First-principles data

ordered Sn0.25Ge0.75 (Cm), substitutional phosphorus impurity at the germanium site (PGe) (site 4 of 12), 1 in 36 by HSE06 => density of states within about 0.4 eV of the Fermi energy 0.089 states/eV per atom
MgZr2Pd9 (P4/mmm), neutral antisite magnesium on the palladium sublattice (MgPd) (site 2 of 4), 24-atom cell by PBEsol => density of states within about 0.4 eV of the Fermi energy 0.304 states/eV per atom
Ba2SrFe2SnO9 (P-3m1) by HSE06 => theoretical band-gap energy 0.00 eV
SrCaIr2Si2 (P4mm), neutral antisite iridium on the silicon sublattice (IrSi) (site 2 of 2), 24-atom cell by r2SCAN-L => density of states within about 0.4 eV of the Fermi energy 0.506 states/eV per atom
Nb2TaMo2W4 (C2/m) by HSE06 (remark: doubtful: it includes the strain energy of another functional's geometry) => formation energy per atom -0.08 eV/atom
6H-carborundum, substitutional molybdenum impurity at the silicon site (MoSi) (site 1 of 3), 4.17% Mo by PBEsol (remark: doubtful: the moment doesn't fit the electron count, so bands are partly filled on this k-mesh) => total spin magnetic moment of the cell 1.75 Bohr magnetons, highest spin magnetic moment among all atomic sites 0.847 Bohr magnetons
MgPt3O8 (R-3m), neutral antisite platinum on the magnesium sublattice (PtMg), 48-atom cell by r2SCAN+D3(BJ) (remark: doubtful) => total spin magnetic moment of the cell 2 Bohr magnetons
FeWO4Cl (P4/nmm), neutral chlorine self-interstitial (Cl_i), 28-atom cell by DD-RSH-CAM (remark: not the ground state) => theoretical energy gap between occupied and unoccupied states 2.998 eV, total spin magnetic moment of the cell 19 Bohr magnetons, highest spin magnetic moment among all atomic sites 4.362 Bohr magnetons
Pd4Au5, (001)-oriented film, about 12 Å thick ({100} on the underlying cubic axes) by HSE12 => density of states within about 0.2 eV of the Fermi energy 0.288 states/eV per atom
Mo3Zn (Pm-3n), neutral hydrogen in an interstitial position (H_i), 32-atom cell, Mo-rich by vdW-DF2 (remark: doubtful: it includes the strain energy of another functional's geometry) => energy of formation 0.65 eV
Y2Rh2Zn (010) surface (Immm), 8.7 Å film by PBEsol => density of states within about 0.2 eV of the Fermi energy 0.588 states/eV per atom
La4PdRh3 (Cm) by LAK => density of states within about 0.4 eV of the Fermi energy 0.449 states/eV per atom
TiMo3Se2Te6 (P3m1), neutral tellurium-site vacancy (VTe) (site 3 of 6), 36-atom cell by vdW-DF-C09 => density of states within about 0.4 eV of the Fermi energy 0.374 states/eV per atom
RuPtP (F-43m), (110) surface, 15.7 Å film by r2SCAN => work function φ 4.90 eV
Mg2Ru2P (100) surface (P4/mbm), 9.0 Å film by r2SCAN => nearest-neighbor distance averaged over all atoms 2.415 Å, slab thickness d between the centres of the outermost atoms 7.998 Å, shortest interatomic distance 2.181 Å
LaZn3Si (I4mm) by r2SCAN => density of states within about 0.4 eV of the Fermi energy 0.275 states/eV per atom